First-principles data

gas-phase dissociative electron attachment e⁻ + ZrH(vinyl)3 → ZrH(vinyl)2 + C2H3⁻
functional: ωB97M-V//ωB97X-D3(BJ)
remark: not checked against measurements
minimum energy thermochemically required for the reaction at 0 K: 2.75 eV

TiO<sub>2</sub> in the rutile structure with Ti partially replaced by Be and W (1 and 1, respectively, in 16 formula units), energetically preferred among sampled configurations, mechanically free, P1 structure
functional: HSE06 on r2SCAN+rVV10 geometries
remark: not checked against measurements; the rutile cell is partly reconstructed; the rutile cell can't hold a distortion that may lower it
calculated band gap: 3.5 eV

zinc monosulfide (ZnS) [P6<sub>3</sub>mc, hexagonal], brittle cleavage parallel to the (0001) crystallographic plane, wurtzite, cleaved between planes 2.34 Å apart, Zn-terminated on one face and S-terminated on the other
functional: r2SCAN meta-GGA
remark: may depend on the slab's thickness
unrelaxed cleavage energy at full separation: 3.292 J m⁻²

ZrC [Fm-3m], Ni migration by the interstitial mechanism
functional: RPBE on r2SCAN geometries
remark: not checked against measurements
barrier to long-range 3D migration: 0.97 eV
solution energy at the highest saddle point, relative to bulk Ni: 5.31 eV

solution-phase reaction HF + Ge(OH)(OGeH<sub>3</sub>)<sub>3</sub> → GeH<sub>3</sub>(OH) + GeF(OH)(OGeH<sub>3</sub>)<sub>2</sub> (solvent: water), 1 M in pure H2O, no dissociation, no explicit solvent waters
functional: PBE0-D3(BJ)/SMD//B3LYP-D4
remark: checked against only a few measurements; the continuum hydrates HF too weakly
change in Gibbs energy on reaction at 25 °C: -25.2 kJ mol⁻¹

a-In–Ga–Zn–O with cation ratio In:Ga:Zn = 3:1:1, O atom (bonded to 2 In and 2 Zn at 2.00 to 2.12 Å), sample 7, generated by quenching, no defect introduced
functional: LAK on r2SCAN geometries
remark: such values missed their lab check; a learned potential made the glass
nuclear quadrupole coupling constant C_Q of ¹⁷O: 2.02 MHz

amorphous Ga-Zn mixed oxide with a molar Ga-to-Zn ratio of 2:1, O atom (bonded to 1 Ga and 2 Zn; 2.87 Å from the defect) at an O vacancy (charge 0; the missing O was bonded to 2 Ga and 2 Zn; nearest metals Ga at 1.6 Å, Ga at 1.8 Å, Zn at 2.5 Å, Zn at 2.6 Å and Zn at 2.8 Å)
functional: LAK on r2SCAN geometries
remark: such values missed their lab check; a learned potential made the glass
nuclear quadrupole coupling constant C_Q of ¹⁷O: 5.08 MHz

gas-phase reaction Ir(C5Me5)(cod) → Ir(cod) + C5Me5, cod: 1,5-cyclooctadiene
functional: a collision-limit estimate on ωB97M-V//PBE0-D3(BJ)
remark: not checked against measurements
log10 of an upper bound on the high-pressure rate constant in s⁻¹ at 200 °C: -32.7
log10 of an upper bound on the high-pressure rate constant in s⁻¹ at 300 °C: -23.4
log10 of an upper bound on the high-pressure rate constant in s⁻¹ at 400 °C: -16.8